First-principles data

formula, system, theory, result
CCCC(ads) on RuAl(110) with Al/Ru termination, -, rev-vdW-DF2, nearest surface Ru distance from adsorbate C 1.99 Å; nearest surface Al distance from adsorbate C 2.11 Å; longest C-C bond length in the adsorbate 1.40 Å
"CH2CH2OH on the Ru(0001) surface at a 2,4-dimethylpentadienyl precoverage of 1.3 nm⁻²", "1.59 nm² cell, dmpd: 2,4-dimethylpentadienyl", rev-vdW-DF2, nearest surface Ru distance from adsorbate C 2.17 Å; nearest surface Ru distance from adsorbate O 2.23 Å; maximum C–H bond distance in the adsorbate 1.11 Å; d_C–C of the adsorbed species 1.51 Å; internal C-O bond length of the adsorbate 1.47 Å; internal O-H bond length of the adsorbate 0.98 Å